Computed values

* CaLu2O4 (Pnma): r2SCAN with spin-orbit coupling, ΔSCF Stokes shift energy of trivalent antimony 1.47 eV